At the PET-MAD-S 1.6+D3(BJ) (machine-learned potential) level, orthorhombic Cu<sub>2</sub>WS<sub>2</sub>Se<sub>2</sub> (space group Cmm2) shows a bulk elastic modulus of 27 GPa. According to r2SCAN meta-GGA, H substituting for O (next to 1 Ge and 2 Sn) in SnGeO4 (space group P2/c) (1 in 16) has a unit cell dimension a of 4.610 Å, a lattice parameter b of 5.574 Å, a lattice parameter c of 4.988 Å, an average distance from the dopant site to its 3 nearest neighbors of 2.092 Å and a ΔV<sub>atom</sub>/V<sub>atom</sub> of 2.236 %. According to DFT-LDA, fluorite-type NiSi<sub>2</sub> (remark: doubtful: it includes the strain energy of another functional's geometry) has a ΔH<sub>f</sub> of -0.44 eV atom⁻¹. Measurements on NiSi2 (Fm-3m) find a formation enthalpy of -86.5 kJ/mol (298 K). At the r2SCAN meta-GGA level, substitutional phosphorus on the silicon site (site 1 of 10) in monoclinic GeSi<sub>5</sub> (space group Cm) (substituted fraction x = 1/30) (remark: doubtful) shows an energy of substitution of 0.20 eV. According to DFT (PBEsol), a (010) film of CaMgSi (about 9 Å thick, with Na for the outermost Mg) has an average nearest-neighbor distance of 2.824 Å, a distance between the outermost atomic planes of 8.506 Å and a nearest-neighbor distance between a substituted site and the rest of the film of 2.943 Å. At the r2SCAN meta-GGA level, the (11-20) facet of rhombohedral TaSiC<sub>2</sub> (space group R3m) (9.6-Å-thick slab) shows a work function Φ of 3.99 eV. According to PET-MAD-S 1.6 (machine-learned potential), tetragonal Sn<sub>3</sub>PbSeS<sub>3</sub> (space group P4/mmm) has a bulk elastic modulus of 54 GPa. At the DFT (PBEsol) level, the (0 0 1) facet of tetragonal HfGa<sub>2</sub> (space group I4<sub>1</sub>/amd) (12.6-Å-thick slab) shows a work function Φ of 4.00 eV.